formula & symmetry & functional & result \\
\hline
C₂₈H₃₂N₆ & P1̄ & r²SCAN+rVV10 & energy offset between the first and second valence bands 0.07 eV \\
MoMn5Co6 & Immm & r²SCAN & net magnetization 1.88 T; spin polarization ratio at the Fermi level 76 % \\
Ca2IrCuN & P4/mmm & r²SCAN & Cu quadrupolar coupling constant CQ (absolute value) 3.28 MHz; max. NQR freq. (Cu) 1.64 MHz; electric field gradient Vzz at N -3.33 ×10²¹ V/m²; N-site field-gradient asymmetry parameter 0.00; N quadrupolar coupling constant CQ (absolute value) 1.65 MHz; max. NQR freq. (N) 1.24 MHz \\
Rh₂GaSe₄ & Fd3̄m & r²SCAN & shear modulus μ 27.2 GPa; Young's modulus 73.3 GPa; Poisson's ratio 0.35; volumetric mass density 6.60 g/cm3; bulk modulus −V(∂P/∂V) 79.0 GPa; universal elastic anisotropy index 0.56 \\
CuPtZrSi₂ & I4̄m2 & r²SCAN & ⟨ε2^inter⟩ (800–2500 nm) 32 \\
PtIrHf₂ & Cmcm & r²SCAN & product of resistivity and electron mean free path along the least favourable axis 57.3 ×10⁻¹⁶ Ω m² \\
Pt₃Pd₄Mo₂ & P1̄ & r²SCAN & average Bader charge of Mo 1.05 e; average Bader charge of Pd -0.15 e; average Bader charge of Pt -0.50 e \\
Y5Te4S & I4/mmm & r²SCAN+rVV10 & avg. Bader vol. (Y) 17.3 Å3; avg. Bader vol. (Te) 39.3 Å3; avg. Bader vol. (S) 30.3 Å3 \\
WCrMnO₆ & P1̄ & r²SCAN+U & energy above hull (E_hull) 76 meV atom⁻¹; volumetric mass density 6.77 g/cm3 \\
Mn(SO4)Cl & C2/c & r²SCAN+U & magnetic moment per atom 0.0 Bohr magnetons per atom \\
UCdLi₂Se₄ & P2/m & r²SCAN shifted to the HSE06 gap & n (λ = 589 nm, E at 34° to c) 2.53; n (λ = 589 nm, E at 15° to a) 2.73; RI at 589 nm (along b) 2.84 \\
HfLaF₇ & P2₁ & r²SCAN & formation energy from the elements -4.2 eV atom⁻¹ \\
Al₃Sc₄Si & Pmm2 & r²SCAN & number of 3d electrons per scandium atom in filled states 1.8; centroid of the occupied Sc 3d PDOS (EF = 0) -1.30 eV; number of 3p electrons per aluminum atom in filled states 2.6; centroid of the occupied Al 3p PDOS (EF = 0) -2.17 eV; number of 3p electrons per silicon atom in filled states 3.3; centroid of the occupied Si 3p PDOS (EF = 0) -2.72 eV \\
CoCaLiF₆ & C2/c & r²SCAN+U & number of 3d electrons per cobalt atom in filled states 6.6; centroid of the occupied Co 3d PDOS (E_VBM = 0) -4.29 eV; number of 2p electrons per fluorine atom in filled states 5.7; centroid of the occupied F 2p PDOS (E_VBM = 0) -2.05 eV \\
RbNaPb2As2 & P3m1 & r²SCAN+rVV10 & in-plane (ab) electron effective mass 0.23 m_0; electron mass parallel to the c-axis 0.47 m_0 \\
C₈H₁₈N₃OP & P1̄ & r²SCAN + spin-orbit coupling & hole-band spin splitting 0.00 meV; spin-splitting parameter α of the valence band 0.00 eV Å; conduction-band spin splitting Δc 0.00 meV; conduction band spin splitting parameter αc 0.00 eV Å \\